Computed values

With optB86b-vdW, we obtain for 1L-HfS2 on polar 1L-CuBiP2S6 (HfS2(√3×√3)/polar layer(1×1), interlayer twist 30°, polar layer strained to commensurability, its Cu side at the interface, its dipole toward the interface) (remark: not checked against measurements) an Ev vs. top-surface vacuum level of -6.054 eV and an E_CBM − E_vac (top side) of -5.315 eV. Calculations on a bilayer of SnSSe (S-Sn-Se from the bottom) in AbC AcB stacking (sites lettered from the bottom, anions in capitals) with rev-vdW-DF2 (remark: not checked against measurements) yield an Ev vs. top-surface vacuum level of -5.945 eV and an E_CBM − E_vac (top side) of -5.370 eV.